First-principles data

| compound | space group | case | method | remark | defect formation energy [eV] |
|---|---|---|---|---|---|
| TaWS2Se2 | P3m1 | neutral W vacancy, 24-atom cell, from the pure elements | r2SCAN+rVV10 | doubtful: it includes the strain energy of another functional's geometry | 5.33 |